According to DFT (r2SCAN), Ga3Fe5Ge2(010) (Cmcm, No. 63) has a surface energy of 1.4 J/m2.
According to r2SCAN+rVV10, Sc5SeS4(10-17) (R-3m, No. 166) has a surface energy of 1.0 J/m2.
At the r2SCAN+rVV10 level, chalcopyrite SnMgAs2(100) shows a surface energy of 0.8 J/m2.
At the DFT (r2SCAN) level, Ruddlesden-Popper ZrSr2O4(101) (I4/mmm, No. 139) shows a surface energy of 1.0 J/m2.
At the DFT (r2SCAN) level, the (11-20) surface of Sm4Mg3Al (R-3m) shows a surface energy of 1.0 J/m2.
At the r2SCAN+rVV10 level, ZnLa3O(031) (Imma, No. 74) (remark: perhaps lowered by a distortion) shows a surface energy of 1.1 J/m2.
According to DFT (r2SCAN), MoVZr(211) (Imma, No. 74) has a surface energy of 2.4 J/m2.
According to DFT (r2SCAN), paraelectric SBT(100) (I4/mmm, No. 139) has a surface energy of 1.1 J/m2.
According to DFT (r2SCAN), Ir3Y2Si5(021) (Ibam, No. 72) has a surface energy of 1.8 J/m2.
At the r2SCAN+rVV10 level, the (011) surface of K3GaTe3 (P21/c) (remark: perhaps lowered by a distortion) shows a surface energy of 0.3 J/m2.
At the DFT (r2SCAN) level, the (100) surface of Zn7AlSn8As16 (I-4) shows a surface energy of 0.6 J/m2.
According to r2SCAN+rVV10, the (20-21) face of niobium monoselenide (NbSe) (P63/mmc, No. 194) (remark: perhaps lowered by a distortion) has a surface energy of 0.7 J/m2.
At the r2SCAN+rVV10 level, sulvanite-type copper tantalum telluride(100) (remark: may be polar) shows a surface energy of 0.7 J/m2.
At the DFT (r2SCAN) level, Au2Ca(121) (Imma, No. 74) shows a surface energy of 0.7 J/m2.
At the DFT (r2SCAN) level, PbSb2Te4(0001) (R-3m, No. 166) shows a surface energy of 0.0 J/m2.
According to DFT (r2SCAN), double perovskite strontium aluminum tantalate(210) (Fm-3m, No. 225) has a surface energy of 1.6 J/m2.
According to r2SCAN+rVV10, SnCs3Te3(20-1) (C2/c, No. 15) has a surface energy of 0.3 J/m2.
At the DFT (r2SCAN) level, TiHfCN(10-14) (R3m, No. 160) shows a surface energy of 1.6 J/m2.
At the DFT (r2SCAN) level, Ho2TeS2(01-12) (P-3m1, No. 164) shows a surface energy of 0.6 J/m2.
According to DFT (r2SCAN), Co3Te8(10-10) (R-3, No. 148) has a surface energy of 0.3 J/m2.
At the r2SCAN+rVV10 level, C3H3O3N7(-111) (P-1, No. 2) shows a surface energy of 0.2 J/m2.
At the DFT (r2SCAN) level, U3SrK4O12(310) (Im-3m, No. 229) (remark: may be polar) shows a surface energy of 0.9 J/m2.
According to DFT (r2SCAN), Ba3SbN(121) (Pnma, No. 62) has a surface energy of 0.5 J/m2.
According to DFT (r2SCAN), the (302) surface of CaRh2O4 (Pnma) has a surface energy of 1.9 J/m2.